Computed values

formula & symmetry & method & Bader volume averaged over Ni sites [Å3] & Bader volume averaged over Zn sites [Å3] \\
\hline
Zn$_9$Ni$_4$ & I$\bar{4}$3m, no. 217 & r²SCAN & 11.7 & 13.3 \\